Task: estimate the PBE+D3+SOC result for Sn3SiGe4 (space group P3m1) (+0.5% biaxial strain in the (0001) plane).
Answer: calculated band gap 0.00 eV

Experiment gives unstrained BN (hexagonal, P63/mmc) a band gap of 6.4 eV (approximate).
Q: What does HSE06@PBE give for hexagonal BN (+1.5% [11-20]/[1-100] shear strain)?
A: The calculated band gap is 4.80 eV.

Q: What does r2SCAN+SOC give for NiAs-type SnCu (space group P63/mmc) (-4.5% uniaxial strain along [0001])?
A: The calculated band gap is 0.00 eV.

Q: What does rSCAN give for ordered Sc0.25In0.75N (space group P3m1, #156) ((0001)-plane biaxial strain: -1.6%)?
A: The calculated band gap is 0.94 eV.

As measured, unstrained BP (phase not stated) has a band gap of 2.1 eV (indirect, approximate).
Q: What does r2SCAN give for wurtzite BP ((0001) in-plane biaxial strain of +1%, no out-of-plane cell relaxation)?
A: The calculated band gap is 1.33 eV.

Task: estimate the HSE06@PBE result for Na2Zn2CSe (space group P4mm, #99) (uniaxial ε_[001] = +2.4%, ε_⊥ = 0).
Answer: calculated band gap 1.16 eV

Experimentally, SnO2 (P42/mnm) has a band gap of 3.7 eV (rutile, 0 K).
Q: What does PBE0@PBE give for rutile SnO2 (space group P42/mnm)?
A: The calculated band gap is 3.44 eV.

Task: estimate the PBEsol result for Sc2B3N5 (space group C2, #5) (lattice fixed to that of Al2B3N5).
Answer: calculated band gap 1.59 eV

Q: What does WC give for NbGeC2 (space group P63mc, #186) (at a pressure of 6 GPa)?
A: The calculated band gap is 0.00 eV.

Q: What does LDA give for Ga3Al2InN3P3 (space group P31m, #157)?
A: The calculated band gap is 0.00 eV.

Task: estimate the RPBE result for RuCoNiSi6 (space group P3m1).
Answer: calculated band gap 0.00 eV

Q: What does PBEsol give for TlCu7O4 (space group C2/m, #12)?
A: The calculated band gap is 0.48 eV.

In experiments on unstrained MgF2 (P42/mnm), the band gap is 12.2 eV.
Q: What does WC give for rutile MgF2 ((001)-plane biaxial strain: -0.8%)?
A: The calculated band gap is 6.82 eV.

Q: What does PBE+D3(BJ) give for NbSbBr (space group P3m1, #156) ((0001)-plane biaxial strain: +0.5%)?
A: The calculated band gap is 0.00 eV.

Task: estimate the r2SCAN+rVV10 result for In2AlAs3 (space group P3m1, #156) (-3% axial strain in the [1-100] direction).
Answer: calculated band gap 0.60 eV

Experimentally, Si0.5Ge0.5 (alloy, amorphous) has an optical gap of 1.43 eV (film, hydrogenated a-Si,Ge:H, about 50 at.% Ge, magnetron sputtered, Tauc plot).
Task: estimate the HSE06@PBE result for ordered Si0.5Ge0.5 (space group C2/c, #15) (at a pressure of 0.5 GPa).
Answer: calculated band gap 1.05 eV

Task: estimate the HSEsol result for beta-MoSi2 ((0001) in-plane biaxial strain of +3%, no out-of-plane cell relaxation).
Answer: calculated band gap 0.55 eV

Task: estimate the HSE06@PBE result for ordered CdSn0.5Ge0.5O3 (space group R3, #146) (lattice fixed to that of Zn2SnGeO6).
Answer: calculated band gap 3.84 eV

Q: What does PBE give for hexagonal Na3P (space group P63/mmc)?
A: The calculated band gap is 0.45 eV.

Task: estimate the PBE result for a sheet of SnSe.
Answer: calculated band gap 0.97 eV

Q: What does PBE give for CSi7 (space group I-42m)?
A: The calculated band gap is 0.36 eV.

Task: estimate the HSE03 result for Y2In3GaN6 (space group Cm).
Answer: calculated band gap 1.63 eV

When PdSb (B8_1, P63/mmc) is measured, the band gap is 0 eV (a metal, no gap).
Task: estimate the LAK result for PdSb (space group P63/mmc, #194) (initial structure: wurtzite).
Answer: calculated band gap 0.00 eV

Q: What does r2SCAN give for a sheet of HfSnSe2Te2 (+3% biaxial strain in its plane)?
A: The calculated band gap is 0.00 eV.